- chalcopyrite AgInS2 (I-42d): DD-RSH-CAM calculated widest DOS gap near the Fermi level EF 1.857 eV, calculated energy gap between occupied and unoccupied states 1.857 eV; vs experiment: band gap 1.9 eV (chalcopyrite, 298 K, low-temperature form)
- Mn2Fe2Co3 intermetallic (Imm2), (100) surface, d_slab = 6.1 Å: GGA-PBEsol (remark: doubtful) WF 4.25 eV